Computed values

According to PET-MAD-S 1.6 (machine-learned potential), ordered CdSnS0.5Se1.5 [R3m] has a lowest optical phonon frequency at Γ (imaginary shown as negative) of 31.26 1/cm.